Calculations on the reaction HfCp(OMe)3 → Hf(C5H5)(OMe)2* + OMe* (HfCp(OMe)3 = (cyclopentadienyl)trimethoxohafnium) at a full inhibitor layer of acetic acid (bound by AcOH → C2H3O2* + ½ H2; 6.7 per nm²) on clean Cu(111) (cell footprint 1.48 nm², gas pressure set to 10 Pa) with transition-state theory on rev-vdW-DF2//r2SCAN+rVV10 (remark: not checked against measurements; an unconfirmed saddle; the inhibitors move aside, over an unknown barrier; with estimated vibrations) yield a log10 of the net rate per site in s⁻¹, ignoring competing reactions (150 °C) of -27.2, a log10 of the net rate per site in s⁻¹, ignoring competing reactions (250 °C) of -22.8 and a log10 of the net rate per site in s⁻¹, ignoring competing reactions (350 °C) of -19.9.

With transition-state theory on optB88-vdW//r2SCAN+rVV10, we obtain for the reaction [C4H9S]* + SiH3(NSi2H6) → NSi2H6* + [C4H9S]SiH3 at a full inhibitor layer of butanethiol (bound by BuSH → C4H9S* + ½ H2; 5.6 per nm²), less one molecule per cell, on pristine TiN(100) (cell footprint 1.78 nm², gas pressure set to 10 Pa) (remark: not checked against measurements; a higher saddle may lie on the way; an unconfirmed saddle; its electronic state is in doubt; other bonds change too; the reference layer relaxed to a lower form; with estimated vibrations) a log10 of the rate constant of the reaction from the adsorbed state in s⁻¹ (250 °C) of -11.7.

Calculations on RuO4 adsorbed on OCH3-covered SiO2(101) in the α-cristobalite phase with an areal density of 4.9 OCH3/nm² (cell footprint 1.63 nm², gas pressure set to 10 Pa) with transition-state theory on HSE06-D3(BJ)//r2SCAN+rVV10 (remark: not checked against measurements) yield a log10 of the equilibrium fractional coverage by the intact molecule, ignoring reactions (250 °C) of -7.5.

With optB88-vdW//r2SCAN+rVV10, we obtain for methoxo(methyl)bis(methylcyclopentadienyl)hafnium adsorbed on a full inhibitor layer of ethanol (bound by EtOH + OH* → C2H5O* + H2O; 5.9 per nm²), less one molecule per cell, on amorphous HfO2 with 6.7 OH per nm² (1.19 nm² cell) (remark: not checked against measurements; one patch of a glass that a learned potential made) a molecular adsorption energy (negative if bound) of -1.23 eV.

Calculations on the reaction C2H5S2* → C2H4 + HS* + S* at a full inhibitor layer of 1,2-ethanedithiol (bound by ethanedithiol → C2H5S2* + ½ H2; 3.2 per nm²) on bare Ru(0001) (1.57 nm² cell) with transition-state theory on rev-vdW-DF2//r2SCAN+rVV10 (remark: r2SCAN+rVV10 missed its lab check on layers' densities and losses; other bonds change too; the products may lie far above their lowest places; with estimated vibrations) yield a log10 of the reverse rate constant in s⁻¹ (250 °C) of -2.0.

Calculations on MoF6 adsorbed on a full inhibitor layer of butanal (bound by butanal → C4H7O* + ½ H2; 4.0 per nm²) on clean W(110) (1.48 nm² supercell) with r2SCAN+rVV10 (remark: the adsorbed precursor is ionized, so this holds only at about one per cell) yield a shortest distance from the molecule's F to an inhibitor's H of 2.22 Å, a height of the precursor's Mo above the undisturbed layer's top heavy atom of 0.9 Å and a net Bader charge of the adsorbed molecule of -0.70 e.